ordered BeTe0.25S0.75 in Pmn2_1
functional: a search for surface states (r2SCAN)
remark: may differ on a face or cut of like energy
theoretical semilocal surface band gap: 3.04 eV

KC6 in P6_3/mmc, (0001) facet, differently terminated
functional: r2SCAN+rVV10
surface energy: 0.38 J/m²

NdNiSi2 in Cmcm, (0 0 1) facet, spin polarisation off
functional: r2SCAN
work function: 3.94 eV

FeCoSi in Pnma
functional: r2SCAN, harmonic
lowest optical phonon at Γ (negative if imaginary) by r2SCAN: -15 cm⁻¹
highest phonon at Γ without the LO shift by r2SCAN: 411 cm⁻¹
lowest phonon among the waves that double the cell (negative if imaginary) by r2SCAN: 33 cm⁻¹
most imaginary phonon (negative, or 0 if there is none) by r2SCAN: -15 cm⁻¹
top of the phonon spectrum by r2SCAN: 411 cm⁻¹

Nd2Ni2Sn in Immm
functional: r2SCAN
bulk modulus: 85 GPa

(H3O)Ti2O3(HF)F3·2H2O in P2_1, spin polarisation off
functional: r2SCAN+rVV10
volume: 9.3 Å³ per atom

Na3Sr2Ca2In3O10 in C2/m, (1 5 1) facet
functional: r2SCAN
surface energy: 0.70 J/m²

gallium orthophosphate in Pbca
functional: HSE06
net moment: 0.00 μB per atom